Simulation summary

- a Si dangling bond (backed by three Si) near the interface of SiO2 on Si(001) (model 3), 0.8 Å into the Si from interface 2, total charge 0, reaction: Si• + H2O → Si-OH + H: r2SCAN+rVV10 (remark: one path at one site in one model; the bonds that change differ from those named; the released atom ends up bonded, not free; an end point may not be fully relaxed; not checked against measurements) apparent activation energy relative to the separated neutral dangling bond and gas-phase H2O 0.58 eV